Computed values

Crystal  System  Method  Remark  co-adsorption energy of both molecules before reaction (negative if bound) [eV]  net reaction energy including product desorption, relative to the separated reactants [eV]  ΔE from separated reactants to adsorbed products, prior to desorption [eV]
TMS-capped α-cristobalite SiO$_{2}$(101) (2.4 OTMS/nm², 2.4 OH/nm²)  etch step (*O)Si(CH3)3 + HF(g) + HF(g) → (*O)SiF(CH3)2 + CH4(g) + HF(g) (HF replacing CH3, with a second HF as the proton's relay), 1.63 nm² surface cell  ωB97M-V//r2SCAN+rVV10 with a CCSD(T) cluster correction  not checked against measurements  -1.28  -1.73  -2.19